Within DFT-PBEsol, Co3Ni2Si10 (space group C2/m) (uniaxially strained by +2% along [001]) is found to have an atomic volume of 13 A^3/atom.